DFT results

Within r2SCAN on a learned potential's paths, In vacancy migration in ordered In₁.₇₅Ga₀.₂₅O₃ [C2/c] (ion charge: 3, path: the easiest) is found to have a diffusion barrier along a path using only the mobile ion's own lattice sites of 2.09 eV.
Within r2SCAN on a learned potential's paths, Mg vacancy migration in Rh₃MgY₄O₁₂ [P-1] (path: the easiest) is found to have a diffusion barrier along a path using only the mobile ion's own lattice sites of 6.85 eV.